Task: estimate the DFT (LDA) result for chalcopyrite CdGeP2 (space group I-42d) (-2% biaxial strain in the (110) plane).
Answer: computed band gap 0.7 eV
In the lab, unstrained CdGeP2 (chalcopyrite, I-42d) shows a band gap of 1.72 eV.

Q: What does DFT-PBEsol give for GaAlN2 (space group R3m) (+3.6% biaxial strain in the (0001) plane, other dimensions held)?
A: The computed band gap is 2.1 eV.